When Mg₄ZnHg₃Se₂Te₆ (Cm) is calculated with PBEsol+D3(BJ), the harmonic mean of the directional hole effective masses is 0.217 mₑ.

We ran DFT-PBEsol on a neutral P-on-As antisite (next to 2 Al and 2 In) in InAl6P5As2 (Imm2) (28-atom cell, from the pure elements) and found that its formation enthalpy is -0.23 eV.